First-principles data

Formula  Symmetry  Method  Result  expt.
Be3Bi2P4  P1  r²SCAN+rVV10  mean atomic volume 20.1 Å^3/atom  -
Nb6WBi  P4/nmm  DFT (r2SCAN)  ΔH_f 0.00 eV/atom  -
GaAl2V3O12  P-1  hybrid DFT (HSE06)  elastic modulus E at the HSE06 level 154 GPa; shear elastic modulus 60 GPa; bulk modulus (K) 122 GPa; modulus of rigidity for the most compliant shear plane and direction 46.9 GPa  -
Ba2CuZrN3  P21/c  r²SCAN+rVV10  net magnetic moment μ 0.00 μB per atom  -
Mo3NH2  P-6m2  DFT (r2SCAN)  shear elastic modulus 208 GPa; modulus of elasticity in tension 511 GPa  -
Pd5As3  Pbam  r²SCAN+rVV10  mean atomic volume 16.0 Å^3/atom  -
Eu3Dy2Si3  I4/m  DFT (r2SCAN)  ρ 6.79 g/cc; E_compound − E_competing phases 9 meV/atom; total density of states (TDOS) at E_F 0.49 per eV per atom  -
Ba5CAs2  P-1  DFT (r2SCAN)  mean atomic volume 37.0 Å^3/atom  -
ZrTa2N2  R-3m  DFT-PBEsol  K_0 284 GPa  -
MgIn2SiN4  Pna21  DFT (r2SCAN)  ρ 5.45 g/cc; E_compound − E_competing phases 27 meV/atom; cohesive energy 4.50 eV/atom  -
CaMn4C4  I4/m  DFT (r2SCAN)  max. atomic moment 1.91 Bohr magnetons; saturation magnetization 0.00 T; abs((N_↑ − N_↓)/(N_↑ + N_↓)) at E_F 0.00 %; FM stabilisation energy against the most favourable competing order -5 meV per magnetic atom  -
ordered Mg0.25Zn0.75Se  I-42m  DFT (r2SCAN)  ρ 4.72 g/cc; E_compound − E_competing phases 11 meV/atom; cohesive energy 3.02 eV/atom  -
wolframite-type ScTaO4  P2/c  DFT (r2SCAN)  shear elastic modulus 79 GPa; modulus of elasticity in tension 209 GPa  -
CdIn2PbAs4(001)  I-42m  r²SCAN+rVV10  surface energy γ 0.75 J/m^2  -
bismuth  P6/mmm  r²SCAN+rVV10  ΔH_f 0.10 eV/atom  -
orthorhombic copper germanate  -  r²SCAN+U+rVV10  ρ 5.26 g/cc; E_compound − E_competing phases 43 meV/atom  density = 5.1 g/cm³ (300 K)